At the r²SCAN+rVV10 level, α-PbO2-type TiO2 with 1 Mg and 2 Sb both substituting for Ti per 8 formula units (stress-free, lowest-energy arrangement identified) (remark: this method missed its lab check; these methods wrongly put other TiO2 phases below rutile; the α-PbO2-type cell's phonons weren't tested) shows an energy relative to the rutile phase of -6.5 meV per formula unit.

At the r²SCAN+rVV10 level, α-PbO2-type TiO2 with 1 Ce for Ti in 8 formula units (stress-free) (remark: this method missed its lab check; the α-PbO2-type cell is partly reconstructed; these methods wrongly put other TiO2 phases below rutile; the α-PbO2-type cell's phonons weren't tested) shows an energy relative to the rutile phase of -76.5 meV per formula unit.